Compound, Symmetry, System, Theory, Result
HfPt4S10, C2/m, -, r²SCAN+rVV10, hole mass (harmonic mean over directions) 2.131 m_e
rutile RuO2, -, -, MVS, density of states within about 0.2 eV of the Fermi level 0.552 states/eV per atom
InSiS3, "P-31m, #162", "(0001) plane strained biaxially by +1%, remaining dimensions unchanged", HSE06+D3, theoretical band gap 2.2 eV
MgHgZn2S4, P3m1, -, DFT (LDA), volume 21 Å³/atom